Computed values

Ti3SiC2 [P63/mmc], Pt migration by the interstitial mechanism
functional: r2SCAN
QTAIM charge of Pt in the ground-state configuration: -2.01 e
Pt magnetic moment in the lowest-energy configuration: 0 μ_B
defect relaxation volume in the ground state: 14.3 Å3
shortest Pt-Si distance in the lowest-energy state: 2.31 Å
shortest Pt-Ti distance in the lowest-energy state: 2.52 Å